DFT results

[r2SCAN] tetragonal AgCuIn2S4 in I-42m, #121 (remark: without LO-TO splitting): highest optical phonon frequency at Γ = 325 1/cm